Within rev-vdW-DF2, the reaction Ir(PF3)3* → Ir(PF3)2* + PF3* on Ir(111) (remark: this method missed its lab check; no saddle, as the path falls straight to the products) is found to have a ΔE_max of the proposed path vs. adsorbed reactant of 0.12 eV.
Within rev-vdW-DF2, the decomposition of surface-bound Ti(CH3)Br3 to surface-bound TiBr3 and CH3 on aluminum-terminated Al3Ti(110) (remark: this method missed its lab check; a stray imaginary mode, so a lower structure may lie near; no saddle was found on the path) is found to have a ΔE_max of the proposed path vs. adsorbed reactant of 0.54 eV.
the reaction SiOH* → OH* + Si* on Si-terminated tetragonal WSi2(112) was studied in optB88-vdW//rev-vdW-DF2 (remark: the same calculation in rev-vdW-DF2 missed its lab check; no saddle, as the path falls straight to the products), where its ΔE_max of the proposed path vs. adsorbed reactant equals 0.22 eV.
Within optB88-vdW//rev-vdW-DF2, the reaction Rh(CH2CHCH2)* → Rh* + CH2CHCH2* on Si-terminated MnP-type RhSi(011) (axes b < a < c) (remark: the same calculation in rev-vdW-DF2 missed its lab check; no saddle was found on the path) is found to have a ΔE_max of the proposed path vs. adsorbed reactant of 0.99 eV.
the elementary step O2_ads → 2 O_ads at the Si-terminated NbSi2(10-12) surface was studied in optB88-vdW//rev-vdW-DF2 (remark: the same calculation in rev-vdW-DF2 missed its lab check; it probably has a faster way to split; no saddle, as the path falls straight to the products; the top lies below the separated reactants or products), where its ΔE_max of the proposed path vs. adsorbed reactant equals -0.08 eV and its apparent barrier along the proposed path, referenced to the gas-phase reactant equals -2.80 eV.
Within r2SCAN+rVV10//rev-vdW-DF2, the reaction Co(Me-amd)* → Co* + Me-amd* on Si-terminated CoSi2(111) (Me-amd: N,N'-dimethylacetamidinate) (remark: the same calculation in rev-vdW-DF2 missed its lab check; no saddle was found on the path) is found to have a ΔE_max of the proposed path vs. adsorbed reactant of 0.82 eV.
*CH3CCH2 → *CH3CCH + *H over Mo(110) was studied in rev-vdW-DF2 (remark: this method missed its lab check; no saddle, as the path falls straight to the products; the top lies below the separated reactants or products), where its ΔE_max of the proposed path vs. adsorbed reactant equals -0.04 eV.
Within r2SCAN+rVV10//rev-vdW-DF2, dissociation of adsorbed Al(CH3)2BrCl into adsorbed Al(CH3)2Br and an adsorbed Cl atom on Al-terminated γ-TiAl(110) (remark: the same calculation in rev-vdW-DF2 missed its lab check; no saddle, as the path falls straight to the products; the slab's lower magnetic state isn't used) is found to have a ΔE_max of the proposed path vs. adsorbed reactant of 0.60 eV.
Within r2SCAN+rVV10//rev-vdW-DF2, the reaction NO* → N* + O* on Si-terminated ZrSi2(021) (axes c < a < b) (remark: the same calculation in rev-vdW-DF2 missed its lab check; the surface itself rearranges; no saddle was found on the path) is found to have a ΔE_max of the proposed path vs. adsorbed reactant of 0.20 eV.
*Al(CH3)Cl2 → *Al(CH3)Cl + *Cl over Ru(0001) was studied in rev-vdW-DF2 (remark: this method missed its lab check; a bond is so stretched that an adsorbate may be little more than its pieces; the path may not begin at the reactant's pose; no saddle, as the path falls straight to the products), where its ΔE_max of the proposed path vs. adsorbed reactant equals 0.15 eV.
the reaction Mo((CH3)3CN)(N(CH3)2)* → Mo(N(CH3)2)* + (CH3)3CN* on Si-terminated Mo5Si3(110) was studied in r2SCAN+rVV10//rev-vdW-DF2 (remark: the same calculation in rev-vdW-DF2 missed its lab check; a ligand is bound by another atom than usual; no saddle was found on the path), where its ΔE_max of the proposed path vs. adsorbed reactant equals 0.48 eV.
Within r2SCAN+rVV10//rev-vdW-DF2, the reaction Ti(NH)I2* → Ti(NH)I* + I* on N/Ti-terminated TiN(100) (remark: the same calculation in rev-vdW-DF2 missed its lab check; no saddle was found on the path) is found to have a ΔE_max of the proposed path vs. adsorbed reactant of 0.73 eV.
Within optB88-vdW//rev-vdW-DF2, the reaction Ni(CH3CH(CH3)NCHCNCH(CH3)CH3)* → Ni* + CH3CH(CH3)NCHCNCH(CH3)CH3* on Si-terminated NiSi2(111) (remark: the same calculation in rev-vdW-DF2 missed its lab check; no saddle, as the path falls straight to the products) is found to have a ΔE_max of the proposed path vs. adsorbed reactant of 0.57 eV.
RhCl(CO)2(ads) → Rh(CO)2(ads) + Cl(ads) on Rh(111) at a Cl precoverage of 6.0 nm⁻² (surface cell area 1.01 nm²) was studied in rev-vdW-DF2 (remark: this method missed its lab check on clean surfaces' barriers; an adsorbed state may be short-lived; no saddle, and the path may rise further), where its ΔE_max of the proposed path vs. adsorbed reactant equals 2.16 eV.
Within rev-vdW-DF2, SiH2I2* → SiHI2* + H* on the Si-terminated TaSi2(10-12) surface (remark: this method missed its lab check; it probably has a faster way to split; no saddle was found on the path) is found to have a ΔE_max of the proposed path vs. adsorbed reactant of 0.02 eV and an apparent barrier along the proposed path, referenced to the gas-phase reactant of -1.14 eV.
the reaction Ta(HF)(NH)F4* → Ta(NH)F4* + HF* on N-terminated ε-TaN(10-11) was studied in rev-vdW-DF2 (remark: this method missed its lab check; a bond is so stretched that an adsorbate may be little more than its pieces; freeing the products takes more than this barrier; no saddle was found on the path; a reactant or product has no intact minimum), where its ΔE_max of the proposed path vs. adsorbed reactant equals 0.03 eV.